{"compound": "amorphous InGaZnO4 of low density (4.75 g/cm³)", "system": "O atom (bonded to 2 In and 2 Zn; 2.77 Å from the defect) at an O vacancy holding one H (charge -1; as H on metal; the missing O was bonded to 2 In, 1 Ga and 1 Zn; nearest metals Zn at 2.1 Å, Ga at 2.2 Å, In at 2.6 Å, Ga at 3.2 Å and In at 3.2 Å)", "method": "r2SCAN meta-GGA", "remark": "such values missed their lab check; a learned potential made the glass; it may ionize in a larger cell; metals trap two of the electrons, and in HSE06 such forms are almost never as stable as charge +1; includes a lasting rearrangement of the glass; the sign means little, as η is near 1", "nuclear quadrupole coupling constant C_Q of ¹⁷O [MHz]": 3.92, "EFG tensor asymmetry": 0.92}